First-principles data

- RbPbCl3 (rubidium lead trichloride) (Pnma, #62): GGA-PBEsol shear modulus 8 GPa, Young's modulus 20 GPa